Computed values

crystal & case & functional & shortest Ta–Cl bond length [Å] & largest tantalum–chlorine bond distance [Å] & Ta–O distance to the aqua ligand [Å] \\
\hline
[TaCl$_5$(H$_2$O)] in water & geometry: octahedral, multiplicity: 1 & B3LYP-D4/C-PCM with no outer waters & 2.307 & 2.367 & 2.192 \\